Within r2SCAN+rVV10 with HSE06 band edges, P6/mmm LaGa2(10-11) on R-3m AgScO2(0001) (remark: this method failed a lab check: a barrier's change between two metals on one substrate) is found to have an n-type Schottky barrier height of 0.277 eV and a p-type Schottky barrier height of 3.24 eV.
Fm-3m CoSi2(111) on F-43m BAs(110) was studied in r2SCAN+rVV10 with HSE06 band edges (remark: this method failed a lab check: a barrier's change between two metals on one substrate), where its n-type Schottky barrier height equals 1.27 eV and its p-type Schottky barrier height equals 0.483 eV.